Computed values

zinc-blende CdS (space group No. 216), F_S defect; r²SCAN; distance between F and its nearest neighbor Cd in the +1 charge state: 2.37 Å; fluorine displacement from the lattice site in the +1 charge state: 0.48 Å
YAG (Y3Al5O12) (space group Ia-3d), Zr on Al's site, on the 16a site with 6 O neighbours at a mean 1.92 Å; HSE (remark: less sure for a partly filled d or f shell; a lower state may be missing; a charge may not be stable; the host's gap may be too narrow; this method missed its lab check); donor level (+/0) above Ev: 5.85 eV; donor level (+/0) below Ec: 0.45 eV